Calculated properties

Na3K2F5 [R-3m] by SevenNet-l3i5 (machine-learned potential) -> formation enthalpy -2.74 eV per atom
AlHfN3Ta [#156] by LDA -> formation enthalpy -1.62 eV per atom
C2MnO6Zn [#148] by GGA-PBEsol -> formation enthalpy -1.49 eV per atom
clinoenstatite (MgO3Si) [#14] by PBE+D3(BJ) (remark: doubtful: it includes the strain energy of another functional's geometry) -> formation enthalpy -2.77 eV per atom [expt.: formation enthalpy = -1548.5 kJ/mol (clinoenstatite, 298 K)]
NiIn4 [I4/mmm] by PET-OMat-S (machine-learned potential) -> formation enthalpy 0.00 eV per atom
IrTe2 [#58] by SCAN (remark: doubtful: it includes the strain energy of another functional's geometry) -> formation enthalpy -0.29 eV per atom
Ni7Al2Sn2 [P-6m2] by GGA-PBEsol -> formation enthalpy -0.31 eV per atom
AlAs2Ga2P [#119] by PBE+D4 -> formation enthalpy -0.38 eV per atom